Ti2SiN4 in P21/c was studied in r²SCAN+rVV10, where its D_calc equals 3.91 g/cm^3, its ΔE vs. competing phases equals 70 meV atom⁻¹, its cohesive energy equals 6.40 eV per atom and its density of states at the Fermi level equals 0.22 per eV per atom.